## YZnBC (P4/nmm, #129)
r²SCAN+SOC results
computed band gap: 0.00 eV

## RbAu3S2 (P-3m1)
mBEEF results
formation energy: -0.61 eV/atom